First-principles data

crystal & symmetry & case & lab value & functional & remark & electron band mass [mₑ] \\
\hline
PbHfO3 & Ima2, No. 46 & - & - & hybrid DFT (HSE06) & - & 0.41 \\
CaMgPH & R-3m, No. 166 & +2% biaxial strain in the (0001) plane, other dimensions held & - & HLE17 & - & 0.58 \\
WS3 & Pbcn, No. 60 & at 1 GPa & - & TM & - & 0.37 \\
wurtzite CdS & P6_3mc, No. 186 & +1% biaxial strain in the (10-10) plane & unstrained CdS (wurtzite, P63mc): electron mass 0.21 m_e (300 K) & DFT (PBEsol) & - & 0.12 \\
alpha-SrSiO3 & C2/c, No. 15 & -1.2% uniaxial strain along [010] & - & DFT (PBEsol) & - & 0.45 \\
C20H8Br2Mn2O8S2 & P-1 & - & - & rVV10 & doubtful & 3.61 \\
Cd3Zn2Te5 & I-4m2, No. 119 & - & - & DFT (r2SCAN) & - & 0.10 \\
rutile SnO2 & P42/mnm & -1.5% biaxial strain in the (100) plane & unstrained SnO2 (rutile, P42/mnm): electron mass 0.24 m_e & AM05 & - & 0.20 \\